Simulation summary

Compound & Space group & Case & Method & Calculated energy gap of the paramagnetic state from dynamical mean-field theory [eV] & Largest persistent on-site moment along one axis in the paramagnetic DMFT solution [μB] & Maximum root-mean-square z component of the instantaneous local moment in DMFT [μB] \\
\hline
ZnMn$_2$Sr$_2$P$_2$O$_2$ & I4/mmm & double counting: following, kelvin: 600 & PBEsol+DMFT at 600 K, paramagnetic & 0.7 & 4.4 & 4.47 \\